First-principles data

rev-vdW-DF2 gives the reaction Mo(PhEt)2* → Mo(PhEt)* + PhEt* on Mo(110) precovered with 9.1 H per nm² (1.75 nm² cell, PhEt: ethylbenzene) (remark: this method missed its lab check on clean surfaces' barriers; the path may rise further; any barrier to entering the layer is left out; only an estimate, as no saddle converged) an apparent activation barrier, referenced to the gas-phase reactant of -0.67 eV.
RPBE//rev-vdW-DF2 predicts that HCOOH* dissociation to COOH* and H* on the Ru(0001) surface with 1.3 preadsorbed EtCp ligands per nm² (1.59 nm² cell) (remark: any barrier to entering the layer is left out) has an apparent activation barrier, referenced to the gas-phase reactant of 0.49 eV.